DFT results

formula	symmetry	case	functional	formation energy [eV/atom]	experiment
trigonal B₂H₂Tb	P-3m1	-	GGA-PBE	-0.2	-
tetragonal AuInTe₂	P4₂/mbc	-	r2SCAN+rVV10	-0.2	-
monoclinic Cl₂Pd₂SSe	Cm	-	r2SCAN+rVV10	-0.5	-
Cs3TlF6	P21/c	-	r²SCAN	-2.6	-
tetragonal Li₃N₄PZn₂	I-42m	-	r²SCAN	-0.5	-
hexagonal CuPYb	P6₃/mmc	-	r²SCAN	-1.0	-
trigonal F₆Na₂RbSc	P31c	-	r²SCAN	-3.5	-
Lu3BO6	Cmc21	-	r2SCAN+rVV10	-3.6	-
K3Ba2Pd2Cl11	I4/mmm	-	r2SCAN+rVV10	-2.0	-
hexagonal B₄CrMg	P6/mmm	nonmagnetic calculation	r²SCAN	-0.2	-
tetragonal CuPdPtZn	I4/mmm	-	r2SCAN+rVV10	-0.4	-
NaV2O4	Pnma	-	r2SCANh	-2.6	-
orthorhombic Cr₇LiO₈	Immm	-	r2SCAN+U	-1.9	-
orthorhombic BiCl₃Lu₂S₃	Pmmn	-	r2SCAN+D4	-1.9	-
CaB2O4	Pbcn	-	r²SCAN	-2.9	formation enthalpy = -2077 kJ/mol (298 K)
Hf2NbTe2	I4/mmm	-	r2SCAN+rVV10	-0.7	-